Task: estimate the r²SCAN+rVV10 on r²SCAN geometries result for an extra Cu atom in organosilicate glass (SiCOH) with CH2 as a quarter of its bridges (Fermi level at mid-gap) (remark: not checked against measurements; the glass is a bond-switching model).
Answer: minimum-energy charge state q 1 e

Q: What does HSE06 on r²SCAN geometries give for an extra Ag atom in amorphous Na2Si2O5 (Fermi level at mid-gap) (remark: not checked against measurements; a learned potential made the glass)?
A: The minimum-energy charge state q is 1 e.

Q: What does r2SCAN give for Mo_i in amorphous La2O3 (EF at midgap) (remark: not checked against measurements; a learned potential made the glass)?
A: The minimum-energy charge state q is 5 e.

Q: What does HSE06 on r²SCAN geometries give for In_i in amorphous Si4O5N2 (EF at midgap) (remark: not checked against measurements; a learned potential made the glass)?
A: The minimum-energy charge state q is 1 e.

Q: What does PBEsol on r²SCAN geometries give for La_i in amorphous SiO2 (EF at midgap) (remark: not checked against measurements; a learned potential made the glass)?
A: The minimum-energy charge state q is 1 e.

Task: estimate the r2SCAN result for K_i in amorphous Ga2O3 (EF at midgap) (remark: not checked against measurements; a learned potential made the glass).
Answer: minimum-energy charge state q 1 e

Task: estimate the DD-PBE0 on r²SCAN geometries result for an extra Cu atom in amorphous fluorosilicate glass (SiOF) with 7% F (EF at midgap) (remark: not checked against measurements; the glass is a bond-switching model).
Answer: minimum-energy charge state q 1 e

Task: estimate the HSE06 on r²SCAN geometries result for an extra Sn atom in amorphous Si3N4 (Fermi level at mid-gap) (remark: not checked against measurements; a learned potential made the glass; no lower charge was tried; the guest binds to a flaw of the glass in some cells).
Answer: minimum-energy charge state q 0.00 e

Q: What does HSE06 on r²SCAN geometries give for Co_i in amorphous CaMgSi2O6 (EF at midgap) (remark: not checked against measurements; a learned potential made the glass)?
A: The minimum-energy charge state q is 2 e.

Task: estimate the DD-PBE0 on r²SCAN geometries result for Mg_i in amorphous Al3O3N (EF at midgap) (remark: not checked against measurements; a learned potential made the glass).
Answer: minimum-energy charge state q 2 e

Q: What does r²SCAN+rVV10 on r²SCAN geometries give for a-SiOₓ, x = 1.5, with a single Cu interstitial (EF at midgap) (remark: not checked against measurements; the glass is a bond-switching model)?
A: The minimum-energy charge state q is 0.00 e.

Task: estimate the PBEsol on r²SCAN geometries result for one additional Li atom in a low-density amorphous SiO2 network (EF at midgap) (remark: not checked against measurements; the glass is a bond-switching model).
Answer: minimum-energy charge state q 1 e

Q: What does HSE06 on r²SCAN geometries give for interstitial O at the perfect screw dislocation in Si (Fd-3m) (Burgers vector 1/2⟨110⟩, line along ⟨110⟩, core structure: glide set, reconstructed with a double period, one defect per 15.4 Å of line) (remark: not checked against measurements)?
A: The stable q (core site, EF − EV = Eg/2) is 0.00 e and the most stable charge state in the bulk with the Fermi level at mid-gap is 0.00 e.

Task: estimate the r²SCAN+rVV10 on r²SCAN geometries result for Zn_i in amorphous CaMgSi2O6 (EF at midgap) (remark: not checked against measurements; a learned potential made the glass).
Answer: minimum-energy charge state q 2 e

Task: estimate the r²SCAN+rVV10 on r²SCAN geometries result for Cu_i in amorphous SnO2 (EF at midgap) (remark: not checked against measurements; a learned potential made the glass).
Answer: minimum-energy charge state q 2 e

Q: What does PBEsol on r²SCAN geometries give for one additional Na atom in an H-free amorphous SiOC network with 9% C (EF at midgap) (remark: not checked against measurements; the glass is a bond-switching model)?
A: The minimum-energy charge state q is 1 e.